HSE06 run on HfO2 (space group Pca21), Mg on Hf's site next to Ti on Hf's site finished: metastable transition level ε(-1/-2) measured from the VBM = 1.09 eV, metastable transition level ε(-1/-2) measured down from the CBM = 5.00 eV